Computed values

crystal; system; functional; remark; d_O-H [Å]; d_O-Si [Å]; interatomic distance of the O-Ge bond (substrate to adsorbate) [Å]; H-bond distance between its own H and the accepting O atom [Å]
α-cristobalite SiO2(101) with 4.9 single silanols per nm²; "surface O atom (bonded to H and Si, and to Ge of the adsorbate; donating an H bond to O; 0.3 Å below the adsorbate-free surface's top heavy atom) beside intact adsorbed GeH2, coverage 0.61 per nm²"; r2SCAN+rVV10; at best metastable, as a reacted form is lower; 0.97; 1.67; 2.15; 2.22